a (111) superlattice of rock-salt MgO and ZnO, 1 and 1 cation planes in turn, stress-free, space group R-3m, pseudocubic axes a ≤ b ≤ c, single domain at 0 K and fixed strain; r2SCAN+rVV10 with PBEsol's Born charges and ε∞ (remark: not checked against measurements; r2SCAN+rVV10 misses the rise in permittivity seen in real (Be,Mg)O films); smallest eigenvalue of the static dielectric tensor 13.2; middle principal value of the diagonalised static permittivity tensor 15.3; largest principal static dielectric constant 15.3
Ti$_2$N (dititanium nitride) [P4$_2$/mnm, No. 136], Nb dissolved, Δμ$_i$ ≤ 0 and vacancy E$_f$ ≥ 0 as the only bounds on the rich limits, no limits from other compounds; optB86b-vdW on r2SCAN geometries (remark: the same calculation in r2SCAN missed its lab check); activation energy for Ti-vacancy-mediated diffusion at equilibrium under Ti-rich conditions, referenced to the most stable site 6.50 eV; equilibrium activation energy Q for diffusion via Ti vacancies in the N-rich limit, measured from its lowest-energy site 4.33 eV
monoclinic hafnium oxide, C–vacancy complex (C$_{\mathrm{O}}$–V$_{\mathrm{O}}$), O sites with 4 Hf ligands, mean bond length 2.20 Å, and 3 Hf ligands, mean bond length 2.08 Å, net spin moment 0 μB when the charge is +2 and 1 μB when it is +1, metastable geometry at charge +2; DD-r2SCAN + one-dimensional multiphonon theory with HSE06 coupling (remark: one charge is never the lowest (negative U); a lower electronic state was found; the carrier changes its orbital on the way; one vibration describes it poorly; from an extrapolated curve; near or past the s-wave limit, so it only shows fast capture; such values missed their lab check badly, and real capture can be far faster); electron capture cross section by direct multiphonon emission at room temperature for the defect in charge state +2 7e-14 cm²
decomposition of SiH$_2$I$_2$* to SiH$_2$I* + I* over silicon-terminated TaSi$_2$(10$\bar{1}$2) with preadsorbed bromine (7.9 atoms/nm²), lateral cell area: 1.53 nm²; r2SCAN+rVV10//rev-vdW-DF2 (remark: the same calculation in rev-vdW-DF2 missed its lab check on clean surfaces' barriers; the layer has a lower arrangement that the search missed; the surface itself rearranges; the layer rearranges into a higher form than its reference, and a lower one may exist; may include a further rebuilding of the surface; only an estimate, as no saddle converged); transition-state energy relative to the gas-phase reactant 2.38 eV
O interstitial in amorphous In-Zn-O (In:Zn = 5:1), charge -2, as an oxide ion, with O bonded to Zn at 2.04 Å, In at 2.12 Å, In at 2.15 Å, In at 2.18 Å; r2SCAN meta-GGA (remark: a learned potential made the glass); largest harmonic vibrational wavenumber with only the defect atoms free to move 542 cm^-1; QTAIM charge of that O atom -1.29 e
monoclinic zirconia, Nb–Sr complex (Nb$_{\mathrm{Zr}}$–Sr$_{\mathrm{Zr}}$), minimum-energy configuration at every charge state; r2SCAN meta-GGA (remark: the supercell may bias an open shell's anisotropy; not checked against measurements); P$_{min}$ (q = -2, E$_F$ at VBM), lowest principal value of the elastic dipole tensor P$_{ij}$ (P > 0 for expansion) 6.8 eV; intermediate principal double-force moment of the defect (elastic dipole, positive = expansive), charge -2, Fermi level at the top of the valence band 13.3 eV; largest principal value of the elastic dipole tensor in charge state -2 with the Fermi level at the VBM (positive for lattice expansion) 21.0 eV
clean Al(111), ordered monolayer of the amine C8H19N (R-NH2 → RNH2*, R = octyl), 1-molecule cell, 4.84 molecules/nm²; optB88-vdW on rev-vdW-DF2 geometries (remark: not checked against measurements; a thicker slab binds a little more weakly); reaction energy per molecule relative to the uncoated surface and gas-phase molecules (negative = favorable) -1.47 eV
non-crystalline In–Ga–Zn oxide with [In]:[Ga]:[Zn] = 1:1:2, O atom (bonded to 2 In, 1 Ga and 1 Zn; 2.46 Å from the defect) at an O vacancy (charge 0; the missing O was bonded to 1 In, 1 Ga and 2 Zn; nearest metals Zn at 1.8 Å, In at 1.9 Å, Zn at 1.9 Å, Ga at 2.5 Å and Zn at 3.4 Å); LAK on r2SCAN geometries (remark: such values missed their lab check; a learned potential made the glass; the sign means little, as η is near 1); ¹⁷O quadrupole coupling constant (C_Q) 3.08 MHz
Pca2₁ ZrO$_2$ with 6.25% Lu on cation sites, compensated by vacancies on 1.56% of O sites, lattice-matched to the polar phase's (111) plane under 0% biaxial strain, own minimum-energy orientation, cation disorder from a single Zr$_{30}$Lu$_2$O$_{63}$ SQS; HSE06 on r2SCAN+rVV10 geometries (remark: not checked against measurements); ΔE relative to the polar Pca2_1 film 0.0 meV per formula unit
monoclinic gallium oxide, Al–Zn complex (Al$_{\mathrm{Ga}}$–Zn$_{\mathrm{Ga}}$), defect charge -1, Ga site with CN = 6, host d(Ga–O) = 1.94–2.07 Å; r2SCAN meta-GGA (remark: such values missed their lab check, which had only other elements); initial-state ΔBE(Ga 2p) vs. defect-free crystal (single atom at r = 2.7 Å from defect center) -0.44 eV; initial-state ΔBE(Ga 2p) vs. defect-free crystal (single atom at r = 4.1 Å from defect center) -0.28 eV; gallium 2p initial-state core-level shift (CLS) in binding energy with respect to the pristine crystal, for the one atom with the lower value among 2 inequivalent types 4.5 Å from the center of the defect -0.49 eV; Ga 2p BE shift vs. defect-free bulk in the initial-state approximation (single atom 4.5 Å from the defect centre, higher-valued of 2 environments at this distance) -0.25 eV
bare MgO(100) surface, ordered monolayer of the thiol C18H38S (R-SH → RS* + H*, R = octadecyl, H* on a surface anion), 2-molecule cell, 4.55 molecules/nm²; rev-vdW-DF2 (remark: this kind of calculation missed its lab check; such changes were mostly too negative; protons moved, so the layer isn't quite the equation's product); work function change upon coating (vacuum level shift, no band bending) 0.62 eV
reaction RuO(EtCp)* → RuO* + (EtCp)* on Ru(10-11); rev-vdW-DF2 (remark: this method missed its lab check; DFT didn't follow the whole path); forward activation barrier from the adsorbed reactant 1.21 eV
diffusion of the pair of substitutional Sn and a vacancy on Si sites along the (114)[1-10] symmetric tilt grain boundary in C11b MoSi2; DFT (PBEsol) (remark: not checked against measurements; may be too low, as the bulk's cell is small); segregation energy relative to the same defect in bulk MoSi$_2$ (negative = favourable) -3.95 eV
β-ZrF4(100) with one added ZrF4 unit, added Zr atom (originally bonded to 6 F) carrying 2 OCH3 (the surface has 2 F fewer), 1.54 nm² cell; r2SCAN+rVV10; Zr Bader charge 2.77 e; total Bader charge on the ligands -1.09 e; distance the Zr atom is displaced outwards 0.00 angstrom; bond length from the Zr atom to its nearest bonded surface atom 2.09 angstrom; residual coordination number of the Zr atom to the surface 3
gaseous ReO2, name: rhenium dioxide; G0W0@ωB97X-D3(BJ)//ωB97X-D3(BJ) (remark: not checked against measurements); E$_B$ of occupied level 13 (numbered from the HOMO, degenerate levels grouped) 29.7 eV
the gas-phase silylation RuOF4 + SiH2Cl2 → RuO(SiHCl2)F3 + HF; ωB97X-D3(BJ) (remark: a species has a lower, rearranged form); entropy of reaction at 298 K and 1 bar -2.6 J/(mol K); ΣZPE(products) − ΣZPE(reactants) -2.7 kJ/mol